DFT results

formula  space group  case  theory  remark  result  experimental value
HfSeTe  Cm  free-standing 2D crystal, 2 monolayers  HISS  -  calculated smallest direct gap 0.703 eV  -
InP (indium(III) phosphide)  -  lithium on the indium site (LiIn), 1 out of 16  DFT-HSE06  -  calculated widest gap near the Fermi level 1.476 eV; calculated gap between filled and empty levels 0.000 eV  undoped InP (F-43m): band gap 1.35 eV (300 K)
Mg5In  C2  Zn substituting for Mg (site 5 of 5), 1 in 50  TM  -  density of states within about 0.4 eV of the Fermi level 0.409 states/eV per atom  -
Sn2Pd8Pt  -  (001) surface slab, ca. 12 Å thick, in the ordered crystal's own setting, outermost Pd sites occupied by Au  DFT-PBEsol  -  mean distance to the nearest neighbour 2.699 Å; height between the outermost atoms 10.30 Å; distance from a replaced site to the nearest atom of the rest of the film 2.710 Å  -
Ru6TiTa  Pmm2  -  DFT-r2SCAN  -  volume 14.3 Å³ per atom  -
Mg2B  C2/m  -  DFT-r2SCAN  -  lattice constant a 5.457 Å; lattice constant b 3.150 Å; lattice constant c 11.17 Å; density 2.084 g/cm³; mean distance to the nearest neighbour 2.463 Å; β of the conventional cell 99.48 °  -
CuNi4Y2P3  P-4m2  -  DFT-r2SCAN  -  density of states within about 0.4 eV of the Fermi level 0.512 states/eV per atom  -
PdFeOTe  P4/nmm  -  DFT-HSE06  doubtful: it includes the strain energy of another functional's geometry  formation energy -0.72 eV per atom  -
Zn2Si2P3As  C2  Te substituting for As, 1 in 4  DFT-r2SCAN  -  lattice constant a 11.88 Å; lattice constant b 5.443 Å; lattice constant c 5.488 Å; mean distance from the doped site to its 4 nearest neighbours 2.624 Å; change in volume per atom 1.410 %  -
PtFeZr2Sb2  I-42d  manganese on the iron site (MnFe), 1 out of 4  r2SCAN+rVV10  doubtful  net spin moment of the cell 1 μB; largest spin moment on one atom 1.670 μB  -
Mn2YB2  I4/mmm  -  PET-OMat-S (machine-learned potential)  without LO-TO splitting  highest zone-center phonon 532 cm⁻¹  -
(100) Cd5S2Te3 surface  Imm2  film thickness 8.8 Å  DFT-PBEsol  -  surface energy 0.28 J/m²  -
Sn3Rh2  P6_3/mmc  -  DFT-PBEsol  -  bulk modulus 128 GPa  -
Ga4SiO8  C2/m  -  TM  doubtful: it includes the strain energy of another functional's geometry  formation energy -2.12 eV per atom  -
GaIn2Sc2N5  Immm  neutral antisite gallium on the scandium sublattice (GaSc), 30 atoms per supercell  DD-r2SCANH  -  calculated widest gap near the Fermi level 2.144 eV; calculated gap between filled and empty levels 2.144 eV  -
Rh3Ge2  P-3m1  neutral rhodium vacancy defect (VRh) (12-fold site), 30 atoms per supercell  DFT-r2SCAN  -  mean outward shift of the defect site's first shell of neighbours -0.027 Å; largest shift of a host atom 0.077 Å  -